gaseous Rh(hfac)(CO), name: carbonyl(hexafluoroacetylacetonato)rhodium | G0W0@ωB97X-D3(BJ)//ωB97X-D3(BJ) (remark: not checked against measurements) | binding energy of occupied level 31 (counted from the highest, with levels of like energy grouped): 35.1 eV | binding energy of occupied level 32 (counted from the highest, with levels of like energy grouped): 38.4 eV